{"compound": "hexagonal Hf3NiAl3Ge2", "space_group": "P-62m", "method": "r2SCAN meta-GGA", "mean imaginary dielectric constant ε₂ due to interband transitions at wavelengths of 800 to 2500 nm": 31}
{"compound": "tetragonal RuIr2Zn", "space_group": "P4/mmm", "method": "r2SCAN meta-GGA", "mean imaginary dielectric constant ε₂ due to interband transitions at wavelengths of 800 to 2500 nm": 66}
{"compound": "PtCu6Au", "space_group": "P4/mmm", "method": "r2SCAN meta-GGA", "mean imaginary dielectric constant ε₂ due to interband transitions at wavelengths of 800 to 2500 nm": 44}
{"compound": "tetragonal FePdGa2", "space_group": "P4/mmm", "method": "r2SCAN meta-GGA", "mean imaginary dielectric constant ε₂ due to interband transitions at wavelengths of 800 to 2500 nm": 19}
{"compound": "Ba2AgZn4Si3", "space_group": "P-4m2", "method": "r2SCAN meta-GGA", "mean imaginary dielectric constant ε₂ due to interband transitions at wavelengths of 800 to 2500 nm": 22}
{"compound": "orthorhombic PrRhSi2", "space_group": "Cmcm", "method": "r2SCAN meta-GGA", "mean imaginary dielectric constant ε₂ due to interband transitions at wavelengths of 800 to 2500 nm": 23}
{"compound": "orthorhombic Zr5Ru6Ga", "space_group": "Immm", "method": "r2SCAN meta-GGA", "mean imaginary dielectric constant ε₂ due to interband transitions at wavelengths of 800 to 2500 nm": 25}
{"compound": "tetragonal TiRh5Ga2", "space_group": "I4/mmm", "method": "r2SCAN meta-GGA", "mean imaginary dielectric constant ε₂ due to interband transitions at wavelengths of 800 to 2500 nm": 50}
{"compound": "tetragonal TaRh2Zn", "space_group": "I4/mmm", "method": "r2SCAN meta-GGA", "mean imaginary dielectric constant ε₂ due to interband transitions at wavelengths of 800 to 2500 nm": 23}
{"compound": "tetragonal YbRuRhGe2", "space_group": "I-4m2", "method": "r2SCAN meta-GGA", "mean imaginary dielectric constant ε₂ due to interband transitions at wavelengths of 800 to 2500 nm": 26}
{"compound": "tetragonal VMnRuGa", "space_group": "P4mm", "method": "r2SCAN meta-GGA", "mean imaginary dielectric constant ε₂ due to interband transitions at wavelengths of 800 to 2500 nm": 22}
{"compound": "Ti3GaAl2", "space_group": "Cmmm", "method": "r2SCAN meta-GGA", "mean imaginary dielectric constant ε₂ due to interband transitions at wavelengths of 800 to 2500 nm": 25}